Computed values

At the r²SCAN+rVV10 level, HF-loaded (1.9 per nm²) GaN(0001) with 75 % F coverage relative to top-layer Ga (1.05 nm² surface cell) (remark: a rebuilt layer, which a real surface needn't reach; from a provisional projection; the polar slab has an unscreened field) shows a mean ICOHP of the intact back bonds to Ga before the modification (lifted surface N bonded to 2 H of the added atoms) of -5.80 eV and a mean ICOHP of the intact back bonds to Ga after the modification (lifted surface N bonded to 2 H of the added atoms) of -4.97 eV.